First-principles data

r2SCAN gives Pt on the vanadium site (12-fold site) in V5Se4 (space group #87) (1 in 15) an electronic density of states near the Fermi level (within about 0.4 eV) of 0.705 states/eV per atom.

LDA predicts that Pt on the Si site in YSi2 (space group #191) (1 in 16) (remark: doubtful: it includes the strain energy of another functional's geometry) has a substitution energy of -3.22 eV.

EAM (force field) gives Co3Pt2Ni3 (space group #47) an average volume per atom of 11.6 Å3/atom.

r2SCAN predicts that In on the Sn site in Zr5ZnSn3 (space group #193) (1 in 12) has an electronic density of states near the Fermi level (within about 0.4 eV) of 0.708 states/eV per atom.

HSE06 predicts that Sc on the Ti site in ordered Hf0.2Ti0.8C (space group #87) (1 in 12) has an electronic density of states near the Fermi level (within about 0.4 eV) of 0.120 states/eV per atom.

PET-OMat-S (machine-learned potential) predicts that ordered Hf0.375Ti0.625N (space group #166) has a K_0 of 262 GPa.

r2SCAN gives Cu substituting for Ag (next to 10 Ag and 2 Sn) in Ag8Sn (space group I4/mmm) (1 in 24) a lattice parameter along the a axis of 8.755 Å, a unit-cell edge length c of 4.162 Å, a mean distance between the dopant and its 12 nearest neighbours of 2.896 Å and a ΔV/V (per-atom volumes) of -1.162 %.

LDA predicts that a TiRuRhZn(1 1 0) slab (space group #216) (4.3 Å film) (remark: doubtful: it includes the strain energy of another functional's geometry) has a surface energy σ of 2.59 J m⁻².

HSE06 gives a neutral Sc-on-Ru antisite in ScNbRuRh (space group #216) (32-atom cell) an electronic density of states near the Fermi level (within about 0.4 eV) of 0.698 states/eV per atom.

MVS gives the (110) surface of RhPd8 (space group I4/mmm) (11.6 Å film) an electronic density of states near the Fermi level (within about 0.2 eV) of 2.278 states/eV per atom.

r2SCAN gives a neutral Sc-on-Y antisite in YScNb2Ge2 (space group P4mm) (24-atom cell) an average outward displacement of the defect's nearest neighbors of -0.040 Å and a displacement d_max of the most displaced host atom of 0.058 Å.

PBEsol predicts that a HfMo2Ga2(1 0 0) slab (space group #127) (10.3 Å film) has a calculated band gap of 0.00 eV.

PBEsol gives a film, in (010) orientation, of Sc6SiSe5 (about 12 Å thick ({110} on the underlying cubic axes), with Fe for the outermost Sc) an average nearest-neighbor distance of 2.494 Å, a thickness between the outermost atoms of 9.671 Å and a first-neighbor distance from a substitutional site to the film's host atoms of 2.231 Å.

LDA predicts that a MgRuRhSi(1 1 0) slab (space group #216) (6.3 Å film) (remark: doubtful) has an electronic density of states near the Fermi level (within about 0.2 eV) of 0.733 states/eV per atom.

r2SCAN predicts that a neutral Te vacancy defect (6-fold site) in PdSnTe4 (space group #10) (24-atom cell) has an average outward displacement of the defect's nearest neighbors of 0.086 Å and a displacement d_max of the most displaced host atom of 0.351 Å.

HSE12s gives a NbMnAs(10-10) slab (space group #189) (16.7 Å film) (remark: not the ground state; doubtful: it includes the strain energy of another functional's geometry) a surface energy σ of 1.38 J m⁻².